Calculated properties

| crystal | symmetry | case | theory | calculated min. direct gap [eV] | observed |
|---|---|---|---|---|---|
| tetragonal AlCu2GaS4 | #82 | biaxial ε_∥ = -1%, (001) plane | DFT (LDA) | 0.982 | - |
| monoclinic PbS2Se4Zn5 | #8 | - | r²SCAN+rVV10 | 2.013 | - |
| pyrochlore bismuth tin oxide | #227 | at 3 GPa | HSE06@PBE | 4.152 | - |
| GeSc2Se4 | - | sheet, +1.5% biaxial strain in its plane | hybrid DFT (HSE06) | 1.039 | - |
| rhombohedral BiGeSbTe4 | #166 | - | r²SCANh | 0.914 | band gap 0.2 eV (trigonal) |
| Ge2SeTe | - | sheet | PBE0@PBE | 1.507 | - |
| orthorhombic O4SiSn | #20 | biaxial ε_∥ = +1%, (001) plane | HSE06@PBE | 4.870 | - |
| tetragonal PbTiO3 | P4mm | +4.5% uniaxial strain along [110], other dimensions held | GW (G0W0@LDA) | 3.565 | - |
| orthorhombic GeO4Si | #44 | - | DFT (PBEsol) | 3.863 | - |
| cubic aluminum trifluoride | - | biaxial ε_∥ = -2%, (001) plane | DFT (r2SCAN) | 9.695 | unstrained AlF3 (R-3c): band gap 11.0 eV (approximate value) |
| trigonal Al3BIn2N6 | #156 | - | hybrid DFT (HSE06) | 1.098 | - |
| tetragonal As4Mg2SiSn | #82 | biaxial ε_∥ = -1%, (110) plane | DFT (PBEsol) | 1.081 | - |